Calculated properties

compound & system & method & shortest Sn-Cl distance [Å] & Sn-P distance [Å] \\
\hline
gaseous SnCl4(PH3)⁻ & doublet, in loosely held pieces, anion of: tetrachloro(phosphine)tin & ωB97X-D3(BJ) & 2.385 & 3.852 \\